Computed values

WSe₂, 6 layers, stacked AbA BcB CaC BcB AbA BcB, anion positions in capital letters, lowest atomic plane first by optB86b-vdW (remark: not checked against measurements; sensitive to the choice of valence shells) -> per-interface interlayer cohesive energy 24.85 meV Å⁻²
WS₂ multilayer (N = 5) with AbA BcB CbC BcB CbC layer registry, anion positions in capital letters, lowest atomic plane first by rev-vdW-DF2 (remark: not checked against measurements; this method probably binds layers somewhat too strongly) -> per-interface interlayer cohesive energy 22.79 meV Å⁻²
WSe₂/MoSe₂/WSe₂ trilayer with AbA CaC AcA stacking (bottom to top), stacking notation starts at the bottom, capitals mark anions, common in-plane lattice imposed on the layers by rev-vdW-DF2 (remark: not checked against measurements; sensitive to the choice of valence shells) -> per-interface interlayer cohesive energy 22.76 meV Å⁻²
parallel bilayer of Bi2Se3 sliding from AbCaB CaBcA to AbCaB AbCaB stacking, anion positions in capital letters, lowest atomic plane first by optB86b-vdW (remark: not checked against measurements; sensitive to the choice of valence shells) -> interlayer binding energy (in AbCaB CaBcA stacking) 22.66 meV/Å², sliding barrier (out of AbCaB CaBcA stacking) 49.16 meV per unit cell, sliding barrier per area (out of AbCaB CaBcA stacking) 3.326 meV/Å², sliding barrier (out of AbCaB AbCaB stacking) 11.02 meV per unit cell, peak interlayer shear stress (out of AbCaB CaBcA stacking) 635 MPa
a stack of α-In2Se3-type Ga2Se3 (fourfold side up), α-In2Se3-type Ga2Se3 (fourfold side up) and α-In2Se3-type Ga2Se3 (fourfold side down) (bottom to top) in AcBbA BaCcB CaAbC stacking, sites lettered from the bottom, anions in capitals by optB86b-vdW (remark: not checked against measurements; rough, as the gap is nearly or fully closed; sensitive to the choice of valence shells) -> per-interface interlayer cohesive energy 19.26 meV Å⁻²
5-layer stack of H-MoTe2 in AbA CaC AbA BcB CaC stacking, anion positions in capital letters, lowest atomic plane first by DFT-LDA (remark: not checked against measurements; the LDA lacks long-range dispersion) -> per-interface interlayer cohesive energy 13.63 meV Å⁻²
PtSSe (S-Pt-Se from the bottom) on HfS₂ bilayer as its top layer slides from the AbC AbC into the AbC BcA stacking, stacking notation starts at the bottom, capitals mark anions, common in-plane lattice imposed on the layers by optB86b-vdW (remark: not checked against measurements; sensitive to the choice of valence shells) -> Eb in AbC AbC stacking 23.06 meV Å⁻², sliding barrier starting from the AbC AbC stacking configuration 34.40 meV per unit cell, sliding barrier per area out of AbC AbC stacking 3.033 meV Å⁻², sliding barrier out of AbC BcA stacking 6.61 meV per unit cell, peak interlayer shear stress (AbC AbC start) 630 MPa